{"compound": "Li3H3ICl2Br3", "space_group": "Cm", "method": "HSE06", "remark": "doubtful: it includes the strain energy of another functional's geometry", "formation energy referenced to the Cm phases of LiHClBr and LiHIBr [meV/atom]": 3.776}